DFT results

[r2SCAN+rVV10] YSi2TaO8 (#82): volume = 9.9 Å³ per atom
[HSE06] MgLuNO (P4/mmm), on the lattice of MgScNO: mean distance to the nearest neighbour = 2.180 Å, mean distance from the Lu site to its 6 nearest neighbours = 2.193 Å
[HSE06] ordered TiRh2Si0.5Ge0.5 (#65): density of states within about 0.2 eV of the Fermi level = 0.114 states/eV per atom
[HSE06] KCaI3 (Cmcm): highest zone-centre vibration of the computed cell = 186.5 cm⁻¹
[HSEsol] MgCd3SeTe3 (Pm): calculated band gap = 1.38 eV
[PET-MAD-S 1.6 (machine-learned potential)] Sr4SnP (#123): lowest optical phonon at the zone centre (negative if imaginary) = 38.52 cm⁻¹
[rev-vdW-DF2] ordered Zr0.5Ti0.5Te2 (#10), +5.4% shear strain between [010] and [100]: density of states within about 0.2 eV of the Fermi level = 0.376 states/eV per atom, energy relative to the unstrained cell = 5.204 meV/atom, shear stress = 1.071 GPa
[PET-OMat-S (machine-learned potential)] Ta2PdSi2 (#71): formation energy = -0.54 eV per atom